Computed values

Crystal, Symmetry, Case, Theory, Result
MoWB8, P-1, -, PW91, density of states within about 0.4 eV of the Fermi energy 0.102 states/eV per atom
ordered TaW0.5Mo0.5P2, No. 8, "As_P defect (next to 2 Mo and 4 Ta), 25% As doping", PBE, density of states within about 0.4 eV of the Fermi energy 0.422 states/eV per atom
HfZr2N3, No. 164, "O_N defect (next to 3 Hf and 3 Zr), 1 out of 12", r²SCAN, density of states within about 0.4 eV of the Fermi energy 0.302 states/eV per atom
Al3V2As3, No. 155, -, PBEsol, density of states within about 0.4 eV of the Fermi energy 0.641 states/eV per atom; spin polarisation near the Fermi level -10.86 %; highest spin moment of any atom 1.061 Bohr magnetons